DFT results

Q: What does DFT-r2SCAN give for cubic FeZrF6?
A: The E_form is -3.4 eV per atom.

Q: What does r2SCAN+rVV10 give for CsRb2Au3Te3 (cesium rubidium gold telluride) (space group R-3c)?
A: The E_form is -0.7 eV per atom.